Computed values

| Formula | Space group | Method | Result |
|---|---|---|---|
| Zn8Pt2Rh | Immm | r2SCAN | average Rh Bader charge -0.74 e; average Pt Bader charge -1.14 e; average Zn Bader charge 0.38 e |
| AgRh2Ca5 | I4/mcm | r2SCAN | principal component of the electric field gradient at the rhodium site -3.18 ×10²¹ V/m²; ηQ(Rh) 0.18; principal component of the electric field gradient at the silver site 1.25 ×10²¹ V/m²; ηQ(Ag) 0.00 |
| AgCu6Pt5 | Cmmm | r2SCAN | N(EF) 0.49 per eV per atom |
| C8H14O8 | P-1 | r2SCAN + spin-orbit coupling | energy separation of the spin-split valence bands 0.00 meV; valence-band linear Rashba/Dresselhaus spin-splitting coefficient 0.00 eV Å; spin-splitting energy ΔE (CB) 0.00 meV; conduction band spin splitting parameter αc 0.00 eV Å |